First-principles data

GGA-PBE run on (101) tetragonal IrBe2B2 surface (I4/mmm) finished: surface energy = 0.93 J/m2
r2SCAN+rVV10 run on orthorhombic Rb2LiBi (Cmcm) finished: formation energy = -0.54 eV/atom
r2SCAN meta-GGA run on ReOs (Pmma) finished: net magnetic moment = 0.00 μB/atom
r2SCAN+rVV10 run on rhombohedral RbLaO2 (R-3m) finished: net magnetic moment = 0.00 μB/atom
r2SCAN meta-GGA run on rhombohedral NaInO2 (sodium indate) (R-3m) finished: hole self-trapping energy = 0.40 eV, depth of the self-trapped hole's level = 1.26 eV
GGA-PBEsol run on monoclinic PrNiAs2 (P2_1/m) finished: formation energy = -0.91 eV/atom
VASP (PBEsol with hybrid band edges) run on GaAs, doped with 10^19.15 cm⁻³ Zn, grown at 600 °C with anion share 0.7 finished: log10 of the holes per cm³ = 19.15, log10 of the compensating charge per cm³ = 15.94, log10 of the solubility per cm³ = 19.73, supersaturation = -0.208 eV
HSE06 hybrid DFT run on sulvanite-type copper tantalum selenide (P-43m) finished: calculated least direct gap = 2.98 eV